DFT results

At the WC level, a (100) slab of Ni2GeSi [Pmn21] (10.2 Å film) shows a density of states within about 0.2 eV of the Fermi level of 0.390 states/eV per atom.

At the DFT-PBE level, a (100) slab of InGa4 [P4/nbm] (11.4 Å film) shows a density of states within about 0.2 eV of the Fermi level of 0.424 states/eV per atom.